defect-free O site near the all-amorphous interface of SiO2 on InGaZnO4, atomistic model 2, 4.2 Å into the amorphous InGaZnO4 from interface 1, total charge +1, reaction: O-H → H on another O, sought towards the channel's middle; r²SCAN (remark: one path at one site in one model; an end point may not be fully relaxed; more than one step, with one saddle converged; only H's modes are counted; not checked against measurements); zero-point vibrational energy (ZPVE) correction to the forward barrier height, with H -0.150 eV; zero-point energy correction to the forward activation energy, with deuterium -0.106 eV; ΔZPE‡_rev (H) -0.153 eV; zero-point shift of the backward barrier, ²H -0.108 eV; ZPE correction to the reaction energy (H) 0.003 eV; ZPE correction to ΔE_rxn with D in place of H 0.002 eV
reaction Rh(acac)(cod)(g) + 41/6 Zn(C2H5)2(g) → Rh(s) + 41/6 Zn(g) + CH2CO(g) + 56/3 C2H4(g) + CO(g) + 16/3 H2(g), acac: acetylacetonate, cod: 1,5-cyclooctadiene; CCSD(T) with measured sublimation enthalpies; reaction enthalpy at 298 K 18.58 eV
water attack on the SiN_x model cluster Si(NH2)2F-NHSiH3 in the aqueous phase with rupture of the Si–N bond, 3 further explicit waters, in pure water, associative path; ωB97M-V/SMD//B3LYP-D4 (remark: this method missed its lab check); Gibbs free energy of the third intermediate (adduct) relative to the separated reactants at 25 °C 27.3 kJ/mol; G(INT4, adduct) − G(separated reactants) at 25 °C 6.0 kJ/mol; Gibbs free energy of the product complex relative to the separated reactants at 25 °C -58.1 kJ/mol
bare RuAl(110), C atom (in C4H9S; bonded to 2 H, C and S) of reacted BuSH (split into C4H9S (on Ru) and H (on Ru)), coverage 1.00 per nm²; RPBE ΔSCF on r²SCAN+rVV10 geometries (remark: not checked against measurements; other products may be lower); core-level C 1s binding-energy shift (relative to C bonded to 2 H, C and S in gaseous BuSH, after adding the adsorbate-free surface's work function) -2.14 eV